Simulation summary

According to MACE-MPA-0 (machine-learned potential), InAlPSb in P3m1, trigonal has a formation energy of -0.16 eV per atom. According to r²SCAN, ZrTiGe2Si2 in P2, monoclinic (biaxially strained by +0.5% in the (001) plane) has a longest distance from Zr to its first shell of neighbours of 3.379 Å and a strain normal to the (001) plane of -0.193 %. At the GGA-PBE level, a 2D form of WSeTe (+6% uniaxial strain along the shortest lattice vector) shows a work function of 4.82 eV. According to BLYP, ZrSi3C2Ge2 in R3m has a density of states within about 0.2 eV of the Fermi level of 0.382 states/eV per atom. According to GGA-PBE, CuPt-ordered Ga2PAs (remark: without LO-TO splitting) has a highest zone-center phonon of 337 cm⁻¹. At the r²SCAN level, Cd2ZnTe3 in Imm2, orthorhombic shows an electron effective mass of 0.10 electron masses. At the rev-vdW-DF2 level, Pb5C4Ge in P3m1, trigonal shows a formation energy of 1.30 eV per atom. At the LDA level, CuGaAl in Pmmm, orthorhombic (remark: without LO-TO splitting) shows a highest zone-center phonon of 339 cm⁻¹. At the r²SCAN level, Zn5Se4Te in I-4m2, tetragonal (biaxially strained by +2% in the (100) plane) shows a calculated band gap of 1.17 eV. At the GGA-PBEsol level, Sc5GaN6 in P-6m2, hexagonal shows a volume of 12.8 Å³ per atom. According to GGA-PBEsol, Ni2GeSi in Pmm2, orthorhombic (uniaxial strain ∥ [001]: +1.6%) has a volume of 12.1 Å³ per atom. At the GGA-PBEsol level, PbHgS2 in R-3m shows a formation energy of -0.29 eV per atom. At the GLLB-SC level, WMoO6 in P21/m shows a calculated band gap of 2.72 eV. According to GGA-PBEsol, SrMn2As2 in P-3m1 (spins ferromagnetic) has a volume of 19.6 Å³ per atom. According to GGA-PBE, Ca2TiZrO6 in P4/mmm, tetragonal has a lowest optical phonon at the zone centre (negative if imaginary) of -251.8 cm⁻¹. According to r²SCAN, Cu2CrO4 in C2/c, monoclinic has a mean distance from the Cu site to its 4 nearest neighbours of 1.936 Å. At the MACE-MPA-0+D3(BJ) (machine-learned potential) level, alpha-TiNBr in Pmmn (-3% uniaxial strain along [001]) shows an energy relative to the unstrained cell of 2.366 meV/atom and a uniaxial stress, positive in tension of -1.472 GPa. According to LDA, CuPt-ordered InGaP2 (biaxially strained by -2% in the (0001) plane) has a lowest optical phonon at the zone centre (negative if imaginary) of 60.99 cm⁻¹. At the PET-OMat-S+D3(BJ) (machine-learned potential) level, In3Sb3SeTe8 in Cm, monoclinic (biaxially strained by +0.8% in the (001) plane) shows an energy relative to the unstrained cell of 0.660 meV/atom and a mean in-plane stress, positive in tension of 0.434 GPa. According to GW (G₀W₀@PBE), AgLiTa2O6 in Cmmm, orthorhombic has a calculated smallest direct gap of 2.973 eV. According to HSE06, tetragonal PbTiO3 in P4mm, tetragonal (+2.4% [110] uniaxial strain, lateral dimensions fixed) has a calculated band gap of 2.91 eV. At the GGA-PBEsol level, In5PAs4 in I-4 shows a bulk modulus of 58 GPa. At the r²SCAN+rVV10 level, TaTi2Se6 in C2/m, monoclinic shows a density of states within about 0.2 eV of the Fermi level of 0.409 states/eV per atom. According to GGA-PBEsol, AlTaO4 in Cmc21, orthorhombic (biaxially strained by +1.5% in the (001) plane) has an energy relative to the unstrained cell of 5.141 meV/atom and a mean in-plane stress, positive in tension of 4.618 GPa. Measurements on SiO2 (phase not stated) find a band gap of 9.0 eV (indirect). According to HSE06@PBE, SiO2 in P6422 has a calculated band gap of 7.62 eV. According to BLYP, ScMnCo in Imma, orthorhombic (remark: not the ground state) has a calculated band gap of 0.00 eV. According to TASK, TiPtS4 in P2/m, monoclinic (with the lattice vectors of HfPtS4) has a calculated band gap of 0.70 eV. According to PBE+U, CoVNb2O8 in Cmm2, orthorhombic has a formation energy of -2.58 eV per atom. According to HSE06@PBE, Sr2SI2 in Ibam, orthorhombic has a calculated band gap of 4.08 eV. At the GGA-PBE level, Ge2ZrTiO6 in I4mm, tetragonal shows a hole mass (harmonic mean over directions) of 0.618 m_e. According to Stillinger-Weber (force field), Cd3HgSeSTe2 in P3m1, trigonal has a volume of 29.9 Å³ per atom. At the MACE-MPA-0 (machine-learned potential) level, Ga3AlAs3Sb in Cm, monoclinic shows a bulk modulus of 59 GPa.